{"formula": "short-circuited Al(111)/wurtzite Al0.67Sc0.33N(0001)/Al(111) capacitor", "case": "8 cation planes thick, ordered alloy with zigzag chains of the rarer cation, fcc Al strained to fit the film, abrupt single-domain model, with 1 N added for each outermost cation at its top interface, at the bottom electrode", "xc": "TASK on r2SCAN+rVV10 geometries", "remark": "the same calculation in r2SCAN+rVV10 missed its lab check; an electrode reconstructed; a band edge is near the Fermi level in r2SCAN+rVV10, so carriers may spill into the film; includes any change in the interface's bonding", "electron barrier with polarization pointing away from the electrode minus that with it pointing toward the electrode [eV]": -0.40}
{"formula": "short-circuited TiN(111)/Hf0.5Zr0.5O2(001)/TiN(111) capacitor with a polar Pca2_1 film and Ti-terminated electrodes", "case": "8 cation planes thick, ordered alloy, rock-salt TiN strained to fit the film, abrupt single-domain model, polarization counted from cubic fluorite, with 1/2 O removed for each outermost cation at its top interface, at the bottom electrode", "xc": "r2SCAN+rVV10", "remark": "this method missed its lab check; includes any change in the interface's bonding", "electron barrier with polarization pointing away from the electrode minus that with it pointing toward the electrode [eV]": 0.34, "electron barrier change ΔΦ_n upon switching, scaled to the thick-film limit (polarization away from the electrode minus toward it) [eV]": 0.38, "screening length λ_eff [Å]": 0.031}
{"formula": "ferroelectric Pca2_1 HfO2(001) film sandwiched between Pt(111) electrodes under short-circuit conditions", "case": "8 cation layers, mismatch taken up by straining the fcc Pt, abrupt interfaces, no domain walls, P = 0 taken at cubic fluorite", "xc": "PBEsol on r2SCAN+rVV10 geometries", "remark": "the same calculation in r2SCAN+rVV10 missed its lab check; the electrode is strained by up to 6.2%; an electrode reconstructed; includes any change in the interface's bonding", "electron barrier with polarization pointing away from the electrode minus that with it pointing toward the electrode [eV]": -0.24}
{"formula": "ferroelectric Pca2_1 Hf0.5Zr0.5O2(111) film sandwiched between Ru(0001) electrodes under short-circuit conditions", "case": "6 cation planes thick, ordered alloy, hcp Ru strained to fit the film, abrupt single-domain model, polarization counted from cubic fluorite, with 1/2 F added for each outermost cation at its top interface, at the top electrode", "xc": "TASK on r2SCAN+rVV10 geometries", "remark": "the same calculation in r2SCAN+rVV10 missed its lab check; includes any change in the interface's bonding", "electron barrier with polarization pointing away from the electrode minus that with it pointing toward the electrode [eV]": -0.51}
{"formula": "ferroelectric Pca2_1 Hf0.5Zr0.5O2(001) film sandwiched between Mo(110) electrodes under short-circuit conditions", "case": "8 cation planes thick, ordered alloy, bcc Mo strained to fit the film, abrupt single-domain model, polarization counted from cubic fluorite, with Al in place of all the outermost cations and 1/2 O removed for each outermost cation at its top interface, at the top electrode", "xc": "LDA on r2SCAN+rVV10 geometries", "remark": "the same calculation in r2SCAN+rVV10 missed its lab check; includes any change in the interface's bonding", "electron barrier with polarization pointing away from the electrode minus that with it pointing toward the electrode [eV]": 1.61}
{"formula": "short-circuited TiN(111)/ZrO2(001)/TiN(111) capacitor with a polar Pca2_1 film and Ti-terminated electrodes", "case": "d = 6 cation planes, B1-phase TiN strained to be commensurate with the film, one domain, abrupt junctions, P referred to the cubic fluorite parent phase", "xc": "TASK on r2SCAN+rVV10 geometries", "remark": "the same calculation in r2SCAN+rVV10 missed its lab check; the film is so thin that its interfaces distort its middle; includes any change in the interface's bonding", "electron barrier with polarization pointing away from the electrode minus that with it pointing toward the electrode [eV]": 0.39}
{"formula": "metal-ferroelectric-metal stack of (001)-oriented P4mm BaTiO3 and Pt(001) electrodes at zero bias", "case": "9 cation planes thick, ending in BaO, fcc Pt strained to fit the film, abrupt single-domain model", "xc": "PBEsol with a finer k-mesh on r2SCAN+rVV10 geometries", "remark": "the same calculation in r2SCAN+rVV10 missed its lab check; the film is so thin that its interfaces distort its middle; includes any change in the interface's bonding", "electron barrier with polarization pointing away from the electrode minus that with it pointing toward the electrode [eV]": -0.26}
{"formula": "FE Hf0.5Zr0.5O2(001) (Pca2_1) between Si-terminated CoSi2(001) plates with no voltage across them", "case": "16-cation-layer single-domain film, chemically ordered alloy, fluorite-type CoSi2 electrodes strained to match it, atomically abrupt interfaces, cubic fluorite as the polarization reference", "xc": "PBEsol on r2SCAN+rVV10 geometries", "remark": "the same calculation in r2SCAN+rVV10 missed its lab check; the electrode is strained by up to 5.1%; includes any change in the interface's bonding", "electron barrier with polarization pointing away from the electrode minus that with it pointing toward the electrode [eV]": 0.01}
{"formula": "(001)-oriented SrRuO3/P4mm-BaTiO3/SrRuO3 heterostructure with SrO-terminated electrodes under short-circuit boundary conditions", "case": "17 cation layers, TiO2-terminated, -0.6% biaxial strain, cubic perovskite SrRuO3 strained to match the film, abrupt interfaces, single domain", "xc": "PBEsol with a finer k-mesh on r2SCAN+rVV10 geometries", "remark": "the same calculation in r2SCAN+rVV10 missed its lab check; sensitive to spin; a band edge may be pinned at the Fermi level; includes any change in the interface's bonding", "electron barrier with polarization pointing away from the electrode minus that with it pointing toward the electrode [eV]": 0.80}
{"formula": "short-circuited Ir(111)/wurtzite Al0.67Sc0.33N(0001)/Ir(111) capacitor", "case": "8 cation layers thick, ordered alloy with minority cations in zigzag chains, fcc Ir strained to match the film, abrupt interfaces, single domain", "xc": "RPBE on r2SCAN+rVV10 geometries", "remark": "the same calculation in r2SCAN+rVV10 missed its lab check; includes any change in the interface's bonding", "electron barrier with polarization pointing away from the electrode minus that with it pointing toward the electrode [eV]": -0.42}
{"formula": "short-circuited Mo(110)/wurtzite Al0.67Sc0.33N(0001)/Mo(110) capacitor", "case": "8 cation planes thick, ordered alloy with zigzag chains of the rarer cation, bcc Mo strained to fit the film, abrupt single-domain model, with 1 N added for each outermost cation at its top interface, at the bottom electrode", "xc": "LDA on r2SCAN+rVV10 geometries", "remark": "the same calculation in r2SCAN+rVV10 missed its lab check; an electrode reconstructed; includes any change in the interface's bonding", "electron barrier with polarization pointing away from the electrode minus that with it pointing toward the electrode [eV]": -0.15}
{"formula": "a shorted capacitor of polar (Pca21) Hf0.5Zr0.5O2 (001) between N-ended MoN(0001) electrodes", "case": "8 cation planes thick, ordered alloy, NiAs-type MoN strained to fit the film, abrupt single-domain model, polarization counted from cubic fluorite", "xc": "r2SCAN+rVV10", "remark": "this method missed its lab check; the electrode is strained by up to 8.1%; an electrode reconstructed; includes any change in the interface's bonding", "electron barrier with polarization pointing away from the electrode minus that with it pointing toward the electrode [eV]": -0.35, "electron barrier change ΔΦ_n upon switching, scaled to the thick-film limit (polarization away from the electrode minus toward it) [eV]": -0.32, "screening length λ_eff [Å]": -0.026}